Al [P31m] by MVS (remark: doubtful) -> electronic DOS in a window of about ±0.4 eV centered on the Fermi energy 0.413 states/eV per atom
Sn3TaS7Se [P3m1], neutral S vacancy defect (Vac(S)) (site 5 of 7), 36-atom supercell by rVV10 -> electronic DOS in a window of about ±0.4 eV centered on the Fermi energy 0.208 states/eV per atom